Formula & Symmetry & Functional & Net magnetic moment [μB per atom] \\
\hline
Cu2FeVO4 & P2/m & r²SCAN+U & 0.4 \\
FeCrBr4 & P21/c & r²SCAN+U+rVV10 & 0.0 \\
Cs2GaMoF6 & #225 & r²SCAN+U & 0.0 \\
Ca3PI3 & Pm-3m & r²SCAN+rVV10 & 0.0 \\
TaZnGa & P4122 & r2SCAN & 0.0 \\
Sr2NiO2Cl2 & #139 & PBE & 0.1 \\
Ba3LaBi2 & #123 & PBE & 0.0 \\
yttrium bromide & #12 & r²SCAN+D4 & 0.0 \\
KLiBeF4 & #173 & r²SCAN+rVV10 & 0.0 \\
CsSnAsSe4 & #2 & r²SCAN+rVV10 & 0.0 \\
Ti5Al2 & Cmmm & r2SCAN & 0.0 \\
B6P2O11 & C2 & PBE & 0.0 \\